Simulation summary

formula, symmetry, system, theory, remark, highest stable defect charge state [e], q_min (lowest stable charge state) [e]
tetragonal PbTiO3, P4mm, Sb on Ti's site, r²SCAN with HSE06 band edges, this method missed its lab check, 1, -1